First-principles data

Hg5Cu3 (space group P4/mmm) | r2SCAN (remark: doubtful) | cell parameter along the c axis 15.55 angstrom
beta-Cr₂N (space group #162), under uniaxial strain of +1% in the [11̄00] direction | PBEsol | theoretical bandgap energy 0.00 eV; vs experiment: unstrained Cr2N (P-31m): band gap = 0 eV (metallic, no gap)
CsPo (space group #216) | r2SCAN | calculated density 3.209 g/cm3 | average nearest-neighbor distance ⟨dNN⟩ 3.859 angstrom | a-axis lattice constant 8.911 angstrom | minimum distance from Cs to any other atom 3.859 angstrom
Cu₄PdSn (space group #216) | PBEsol | average volume per atom 13.5 Å³ per atom